DFT results

| compound | symmetry | system | functional | remark | gallium-69 hyperfine parameter along the principal axis of weakest coupling [MHz] | ⁶⁹Ga principal hyperfine coupling constant (second largest in magnitude) [MHz] | gallium-69 hyperfine parameter along the principal axis of strongest coupling [MHz] |
|---|---|---|---|---|---|---|---|
| monoclinic gallia | - | hydrogen at an interstitial site complexed with lithium incorporated on the gallium sublattice, charge 0, spin 1/2, on the Ga site with 4 O at a mean 1.84 Å, about C1 symmetry, nucleus: Ga with 4 O at 1.82 to 1.89 Å, 1.89 Å from the atom with the most spin | HSE06 | the isotropic part lacks core polarization | -76.2 | -79.1 | -81.3 |
| wurtzite GaN | P63mc | Li on Ga's site next to Mn on Ga's site, charge -2, spin 2, about Cs symmetry, nucleus: Ga with 4 N at 1.89 to 1.96 Å, 3.15 Å from the atom with the most spin, mean of 2 alike | HSE06 | the isotropic part lacks core polarization | 31.2 | 32.2 | 36.9 |
| gallium monoarsenide | - | tantalum incorporated on the gallium sublattice, charge +1, spin 1/2, about D2d symmetry, nucleus: Ga with 4 As at 2.45 Å, 8.02 Å from the atom with the most spin, mean of 8 alike | HSE06 | the isotropic part lacks core polarization | 3.95 | 4.00 | 4.61 |
| zinc-blende GaP | F-43m | Hf on Ga's site, charge -1, spin 1, about C3v symmetry, nucleus: Ga with 4 P at 2.35 to 2.36 Å, 7.73 Å from the atom with the most spin, mean of 6 alike | HSE06 | rough, as it's sensitive to the k-mesh; the isotropic part lacks core polarization | 9.81 | 9.97 | 11.0 |